MgTiAu<sub>4</sub>(010) slab (Cmmm), 4.3 Å slab | PBEsol | density of states within about 0.2 eV of the Fermi energy 1.060 states/eV per atom
CaCdPH(11-20) slab (P6<sub>3</sub>mc), 10.5 Å slab | PBEsol | EA 3.0 eV
B2 IrAl (Pm-3m), platinum substitutional on aluminum (Pt<sub>Al</sub>), 1/16 substitution | PBEsol | substitution energy 2.7 eV
Ti<sub>6</sub>In<sub>2</sub>N(10-10) slab (P-3m1), 15.3 Å slab | HSE12s | density of states within about 0.2 eV of the Fermi energy 0.842 states/eV per atom
PbCdSn2S4 (Imma) | PET-OMat-S (machine-learned potential) | E<sub>form</sub> -0.5 eV/atom
L21 TiPd<sub>2</sub>In(110) slab, 9.0 Å slab | HISS+SOC | computed E<sub>gap</sub> 0.0 eV
SnSSe (C2/c), two-dimensional (2D) nanosheet, 1 layer thick | HSE06+D3 | IP 6.9 eV
Ba<sub>2</sub>Sr<sub>3</sub>Pd (Immm) | SevenNet-0 (machine-learned potential) | bulk modulus B<sub>0</sub> 11 GPa